First-principles data

Within r2SCAN, the (010) surface of Pd16B3 [C2/c] is found to have a work function of 5.02 eV. BaAu5 (21-31) [#191] was studied in r2SCAN, where its work function equals 3.86 eV.